Simulation summary

When Ti substituting for Hf in Hf3N in R-3c (1 in 24) is calculated with DFT (LDA), the density of states within about 0.4 eV of the Fermi level is 0.687 states/eV per atom.
We ran DFT (LDA) on vanadium on the Si site in Ta$_2$Si in I4/mcm (1 in 8) and found that its density of states within about 0.4 eV of the Fermi level is 0.709 states/eV per atom.
When a neutral Sn-on-Ta antisite (site 2 of 2) in Ta3Sn in P4/mmm (32-atom cell) is calculated with DFT-r2SCAN, the density of states within about 0.4 eV of the Fermi level is 0.584 states/eV per atom.
We ran DFT-PBEsol on CsUAgSe$_3$ in Cmcm and found that its density of states within about 0.4 eV of the Fermi level is 1.007 states/eV per atom, its spin polarisation near the Fermi level is 99.10 % and its largest spin moment on one atom is 1.930 μB.